{"formula": "HfVS2Se2", "case": "atomically thin sheet", "xc": "RPBE", "electronic density of states near the Fermi level (within about 0.2 eV) [states/eV per atom]": 0.740, "max. atomic spin moment m_s [μB]": 0.001}